Simulation summary

[r2SCAN with HSE06 band edges] Sb/ZnSe(001) metal-semiconductor junction (remark: this method failed a lab check: a barrier's change between two contacts on one III–V crystal; this method failed a lab check: a barrier's change between two nitrides or other such compounds on Si or Ge): n-type barrier height = 1.32 eV, p-type barrier height = 0.97 eV [observed: Sb on ZnSe: Schottky barrier for electrons = 1.34 eV (300 K, n-type, highest reported value)]
[r2SCAN+rVV10 with HSE06 band edges] cubic CdTe(110) on cubic Ge(110): VBO (CdTe relative to Ge) = -1.17 eV, CBO (CdTe relative to Ge) = -0.55 eV [observed: the interface of Ge with CdTe: valence band offset = 0.85 eV (Ge's edge is the higher, photoemission), conduction band offset = 0.08 eV (Ge's edge is the higher, amorphous Ge on cleaved CdTe, photoemission)]
[HSE06 hybrid DFT] tetragonal AgInTe2(001) on tetragonal ZnSnSb2(100), fit 2 (remark: not checked against measurements): VBO (AgInTe2 relative to ZnSnSb2) = -0.24 eV, CBO (AgInTe2 relative to ZnSnSb2) = 0.20 eV
[r2SCAN meta-GGA] CoSi/Si(111) metal-semiconductor junction, with Ba segregated at the interface: interface energy = 1.20 J/m2
[r2SCAN+rVV10] hexagonal BeO(11-20) covered by hexagonal Ti3Al(10-10) (remark: this method failed a lab check: work of separation): work of separation = 1.16 J/m2
[r2SCAN meta-GGA] Lu/AlSb(110) metal-semiconductor junction: interface energy = -1.40 J/m2
[r2SCAN+rVV10 with HSE06 band edges] cubic Ta(100) contact to tetragonal AgGaS2(110) (remark: this method failed a lab check: a barrier's change between two metals on one substrate): n-type barrier height = 0.65 eV, p-type barrier height = 1.63 eV
[r2SCAN+rVV10] F-43m SiC(111)B on Fm-3m Li2O(111): work of separation = 2.06 J/m2, minimum interfacial distance = 1.66 Å, interface dipole potential = 2.76 eV
[r2SCAN+rVV10] monoclinic TiS3(10-1) covered by trigonal PtSe2(0001): minimum interfacial distance = 3.19 Å, interface dipole potential = -0.10 eV
[r2SCAN+rVV10] TiN(001)/NiGe(210) (MnP type): work of separation = 1.47 J/m2, work of adhesion Wad (at most 2γ_metal) = 1.47 J/m2, wetting angle = 100 °, interface distance d_int = 2.46 Å
[r2SCAN+rVV10 with HSE06 band edges] cubic YN(100) on tetragonal BaO2(001): VBO (YN relative to BaO2) = 2.31 eV, CBO (YN relative to BaO2) = -0.48 eV
[r2SCAN+rVV10] P4/mmm TiAl(110) on C2/m As2Te3(100): minimum interfacial distance = 2.43 Å, interface dipole potential = -0.30 eV
[r2SCAN+rVV10] tetragonal HgCdTe2(001) [zincblende (100)] covered by cubic AgI(100): work of separation = 0.99 J/m2, minimum distance across the interface = 2.72 Å, interface dipole energy = 0.30 eV
[HSE06 + spin-orbit coupling] Hg0.4375Cd0.5625Se/MgSe0.6875Te0.3125 on GaSb(110): CBO (MgSe0.6875Te0.3125 relative to Hg0.4375Cd0.5625Se) = 1.742 eV, VBO (Hg0.4375Cd0.5625Se relative to MgSe0.6875Te0.3125) = 0.469 eV, theoretical energy gap of Hg0.4375Cd0.5625Se = 0.612 eV, theoretical energy gap of MgSe0.6875Te0.3125 = 2.824 eV
[r2SCAN+rVV10] triclinic HfZrO4(101) [baddeleyite (-101)] covered by hexagonal Be(10-10) (remark: this method failed a lab check: work of separation): work of separation = 1.42 J/m2
[r2SCAN+rVV10] WS2 on MoSi2N4: interfacial binding energy (Eb) = 19.58 meV/Å², vertical distance between the layers = 3.297 Å, interface dipole energy = 0.121 eV